Computed values

compound	space group	case	functional	remark	ballistic conductance per width (Fermi level shifted by -0.2 eV) [G₀/nm]	ballistic conductance per width (Fermi level shifted by -0.1 eV) [G₀/nm]	ballistic conductance per width (Fermi level shifted by +0.1 eV) [G₀/nm]	ballistic conductance per width (Fermi level shifted by +0.2 eV) [G₀/nm]
tungsten disilicide	I4/mmm	freestanding 1.95 nm (001) film, 15 atomic layers, both faces Si-terminated and cut 1.29 Å above the next W layer, 300 K, current along [110]	DFT (r2SCAN)	not checked against measurements	8.78	6.22	6.23	7.75